formula & system & method & remark & Al-C bond length within the adsorbate [Å] \\
\hline
Al(CH$_{3}$)$_{3}$ adsorbed at Ru(0001) with 3.1 nm⁻² of pre-adsorbed Me-amd & 1.59 nm² cell, Me-amd: N,N'-dimethylacetamidinate & rev-vdW-DF2 & a pose with a barely broken bond is lower; an adsorbed state may be short-lived; it may split as it lands & 1.97 \\